Formula, Space group, System, Theory, Remark, Surface energy [J/m²]
CoPt5(100) slab, No. 65, 7.7 Å thin film, HSE03, doubtful: it includes the strain energy of another functional's geometry, 2.1
Y2PdAs2(10-10) slab, No. 186, 14.7 Å thin film, r²SCAN+D3(BJ), -, 1.8
PbSnSSe(010) slab, No. 11, 8.4 Å thin film, DFT-LDA, doubtful: it includes the strain energy of another functional's geometry, 0.3
V3W3Mo2(100) slab, No. 71, 7.7 Å thin film, mBEEF, doubtful: it includes the strain energy of another functional's geometry, 3.6
PdNi(11-20) slab, No. 156, 7.9 Å thin film, MEAM (force field), -, 1.6
CuIrS2, R-3m, "(11-20) surface, 10.7 Å film", HSE06 hybrid DFT, doubtful: it includes the strain energy of another functional's geometry, 1.1
Hf8C2N3, C2/m, "(100) surface, 10.5 Å film", DFT (PBEsol), -, 3.0
NiCu2Al3(110) slab, No. 123, 10.4 Å thin film, PET-OMat-S (machine-learned potential), -, 1.1
Pt2Cu, R-3m, "(10-11) surface, 11.6 Å film", r2SCAN meta-GGA, -, 1.7
Co3Zn(110) slab, No. 123, 3.6 Å thin film, PBEsol+SOC, doubtful: it includes the strain energy of another functional's geometry, 2.3
TiTa2Ru4Al(11-20) slab, No. 166, 10.9 Å thin film, HISS, doubtful: it includes the strain energy of another functional's geometry, 2.9
Cs2NiBr5(100) slab, No. 107, 7.5 Å thin film, HSE06 hybrid DFT, doubtful: it includes the strain energy of another functional's geometry, 0.1
CsBrF6 (cesium hexafluorobromate), No. 166, "(11-20) face, 8.6 Å thin film", r2SCAN meta-GGA, -, 0.1
Y2InP(11-20) slab, No. 166, 5.8 Å thin film, r2SCAN meta-GGA, -, 1.2
Y4RhNi, C2/c, "(001) surface, 5.0 Å film", HSE06 hybrid DFT, doubtful: it includes the strain energy of another functional's geometry, 1.0
CaCu2As2(100) slab, No. 129, 8.2 Å thin film, r2SCAN meta-GGA, -, 0.8